First-principles data

r2SCAN0 run on calcium beryllium oxide CaBe2O3 (Cmc21) finished: average volume per atom = 8.9 Å³/atom
r2SCAN run on V2Ni3Si (P63/mmc), no spin finished: average volume per atom = 11.5 Å³/atom
PBE run on tantalum platinum silicide Ta4Pt5Si3 (Pm) finished: average volume per atom = 15.8 Å³/atom
r2SCAN run on lanthanum copper silver hydride LaCu2Ag3H2 (Cmmm) finished: average volume per atom = 15.0 Å³/atom
r2SCAN run on thallium chromium ruthenium oxide TlCr2RuO8 (C2/m) finished: average volume per atom = 15.4 Å³/atom
r2SCAN run on CaAl3GeS5 (P-3m1) finished: average volume per atom = 22.7 Å³/atom
r2SCAN run on MnVO4·H2O (C2/c) finished: average volume per atom = 11.1 Å³/atom
r2SCAN+rVV10 run on Zr2ICl5 (Amm2) finished: average volume per atom = 29.2 Å³/atom